Computed values

* surface step CHCHCCH* + O* → CHCCHC* + OH* on the (10$\bar{1}$1) face of ruthenium: optB88-vdW//rev-vdW-DF2 (remark: the same calculation in rev-vdW-DF2 missed its lab check) activation barrier from the separately adsorbed reactants 1.45 eV
* MoO$_2$Cl$_2$* + SiH$_3$* → MoO$_2$Cl* + SiH$_3$Cl* on Mo(321): RPBE//rev-vdW-DF2 (remark: only an estimate, as no saddle converged; further bonds break past the saddle) activation barrier from the separately adsorbed reactants 1.74 eV
* the reaction IrCl3* + B* → IrCl2* + BCl* on Ir(111): rev-vdW-DF2 (remark: this method missed its lab check) activation barrier from the separately adsorbed reactants 0.62 eV
* the reaction ZnF* + H* → Zn* + HF* on Rh(111): rev-vdW-DF2 (remark: this method missed its lab check; the saddle is only one stage's, and another may be higher; DFT didn't follow the whole path) activation barrier from the separately adsorbed reactants 0.90 eV